HfNb4SnC4 [R3m] by PBEsol, fully quasi-harmonic -> average linear CTE at room temperature from full quasi-harmonic PBEsol calculations 6.0 10⁻⁶/K
LiNi2Ga3 [Immm] by DFT-PBEsol -> average linear CTE at room temperature from full quasi-harmonic PBEsol calculations 24.3 10⁻⁶/K, proportion of the expansion from γ > 0 modes offset by γ < 0 modes at room temperature in PBEsol 0.0 %, bulk modulus at 0 K times the square of the mean linear thermal expansion coefficient at room temperature (PBEsol) 50.5 J/(m³ K²)
Pd$_3$Pb$_2$Se$_2$ [R-3m, no. 166] by PBEsol, fully quasi-harmonic -> average linear CTE at room temperature from full quasi-harmonic PBEsol calculations 19.3 10⁻⁶/K
SmZn$_2$Ge$_2$ [I4/mmm, no. 139] by DFT-PBEsol -> average linear CTE at room temperature from full quasi-harmonic PBEsol calculations 19.1 10⁻⁶/K, proportion of the expansion from γ > 0 modes offset by γ < 0 modes at room temperature in PBEsol 0.0 %
RbB6 [Pm-3m] by PBEsol, fully quasi-harmonic -> average linear CTE at room temperature from full quasi-harmonic PBEsol calculations 5.3 10⁻⁶/K
Sc$_2$Ni$_2$Sn [P4/mbm, no. 127] by DFT-PBEsol -> average linear CTE at room temperature from full quasi-harmonic PBEsol calculations 13.8 10⁻⁶/K, proportion of the expansion from γ > 0 modes offset by γ < 0 modes at room temperature in PBEsol 0.0 %
B1 LaSb by PBEsol, fully quasi-harmonic -> average linear CTE at room temperature from full quasi-harmonic PBEsol calculations 10.3 10⁻⁶/K
PmTiSbO$_6$ [P312, no. 149] by DFT-PBEsol -> average linear CTE at room temperature from full quasi-harmonic PBEsol calculations 4.1 10⁻⁶/K, PBEsol thermal expansion anisotropy (spread over the three axes) at room temperature 1.2 10⁻⁶/K
Zr$_3$As [Pnma, no. 62] by DFT-PBEsol -> average linear CTE at room temperature from full quasi-harmonic PBEsol calculations 7.7 10⁻⁶/K, proportion of the expansion from γ > 0 modes offset by γ < 0 modes at room temperature in PBEsol 0.0 %, PBEsol-calculated average linear TEC mismatch with a 8 × 10⁻⁶ K⁻¹ target in the range 300–1000 K 0.1 10⁻⁶/K
NdRe6Si2 [I4/mmm] by PBEsol, fully quasi-harmonic -> average linear CTE at room temperature from full quasi-harmonic PBEsol calculations 5.2 10⁻⁶/K
LuNiB4 [Cmmm] by DFT-PBEsol -> average linear CTE at room temperature from full quasi-harmonic PBEsol calculations 7.6 10⁻⁶/K, proportion of the expansion from γ > 0 modes offset by γ < 0 modes at room temperature in PBEsol 0.0 %
PaIr3 [Pm-3m] by PBEsol, fully quasi-harmonic -> average linear CTE at room temperature from full quasi-harmonic PBEsol calculations 6.5 10⁻⁶/K
TmIr$_3$B$_2$ [P6/mmm, no. 191] by DFT-PBEsol -> average linear CTE at room temperature from full quasi-harmonic PBEsol calculations 9.1 10⁻⁶/K, fraction of the positive expansion contribution compensated by NTE modes (mode Grüneisen parameter γ$_i$ < 0) at room temperature, calculated with PBEsol 0.0 %
Yb$_3$AuHg$_2$Cd$_3$ [P-62m, no. 189] by DFT-PBEsol -> average linear CTE at room temperature from full quasi-harmonic PBEsol calculations 21.8 10⁻⁶/K, proportion of the expansion from γ > 0 modes offset by γ < 0 modes at room temperature in PBEsol 2 %
LaRuSi$_3$ [I4mm, no. 107] by DFT-PBEsol -> average linear CTE at room temperature from full quasi-harmonic PBEsol calculations 8.9 10⁻⁶/K, proportion of the expansion from γ > 0 modes offset by γ < 0 modes at room temperature in PBEsol 0.0 %
Mg$_2$Zn$_2$Mo$_5$N$_9$ [R3m, no. 160] by DFT-PBEsol -> average linear CTE at room temperature from full quasi-harmonic PBEsol calculations 6.2 10⁻⁶/K, proportion of the expansion from γ > 0 modes offset by γ < 0 modes at room temperature in PBEsol 0.0 %